First-principles data

Within DFT-r2SCAN, Pt4SiGe3 in Pm is found to have a mean density of states in a window of roughly ±0.2 eV centred on E_F of 0.223 states/eV per atom.

Within DFT-PBEsol, Li2AuBi in F-43m, #216 is found to have a formation energy from the elements of -0.46 eV per atom.